{"compound": "ordered Hf0.5Zr0.5O2", "space_group": "P-1", "system": "Ce substituting for Zr, alloy with an ordered atomic arrangement", "method": "G0W0 from r²SCAN + r²SCAN relaxation energies", "remark": "less sure for a partly filled d or f shell; the host's gap may be too narrow; not converged with the cell's size; not checked against measurements", "(0/-1) acceptor level above the valence band [eV]": 3.65}